Task: estimate the DFT-PBE result for Ba2LaNbSe6 (C2/m).
Answer: effective mass of electrons 0.42 m_e